Within DFT (PBE), Cd₂Zn₂Se₃S [Fmm2, orthorhombic] is found to have an average distance from Se to its 4 nearest neighbors of 2.582 Å.
Within DFT (PBEsol), MgCdZn2Se3S [Cm] is found to have an average distance from Se to its 4 nearest neighbors of 2.512 Å and an average distance from S to its 4 nearest neighbors of 2.437 Å.
Within DFT-LDA, Na₄SeSO₈ [F222, orthorhombic] is found to have an average distance from Se to its 4 nearest neighbors of 1.648 Å.
Within DFT (PBEsol), AgGaSeS [I2₁2₁2₁, orthorhombic] is found to have an average distance from Se to its 4 nearest neighbors of 2.512 Å.
Within DFT (PBE), Cd₃HgSe₂S₂ [Pm, monoclinic] is found to have an average distance from Se to its 4 nearest neighbors of 2.679 Å and an average distance from S to its 4 nearest neighbors of 2.581 Å.
Within DFT (PBE), Mg4Zn4Te7Se [Pm] is found to have an average distance from Se to its 4 nearest neighbors of 2.585 Å and an average distance from Te to its 4 nearest neighbors of 2.748 Å.
Within DFT (PBE), CdHg₅Se₆ [Pm, monoclinic] is found to have an average distance from Se to its 4 nearest neighbors of 2.706 Å.
Within DFT (PBEsol), MgCd₂ZnTe₃Se [P1, triclinic] is found to have an average distance from Se to its 4 nearest neighbors of 2.591 Å.
Within DFT-LDA, MgCd₄ZnSe₅S [Pm, monoclinic] is found to have an average distance from Se to its 4 nearest neighbors of 2.563 Å and an average distance from S to its 4 nearest neighbors of 2.481 Å.
Cd₂Zn₂Te₃Se [Fmm2, orthorhombic] was studied in DFT (PBE), where its average distance from Se to its 4 nearest neighbors equals 2.614 Å.
Within DFT (PBEsol), Hg₃Zn₃Te₄Se₂ [Cm, monoclinic] is found to have an average distance from Se to its 4 nearest neighbors of 2.568 Å and an average distance from Te to its 4 nearest neighbors of 2.726 Å.
Cd4HgTe3Se2 [Imm2] was studied in r2SCAN meta-GGA, where its average distance from Se to its 4 nearest neighbors equals 2.688 Å.